Calculated properties

* Si substituting for Al at the Σ3 (112)[1-10] symmetric tilt grain boundary in L12 Al3Sc, substituting for Al 0.3 Å from the boundary plane, one solute atom per 1.64 nm²: r2SCAN (remark: not checked against measurements) segregation energy from a substitutional site in bulk Al3Sc (negative if bound) -0.52 eV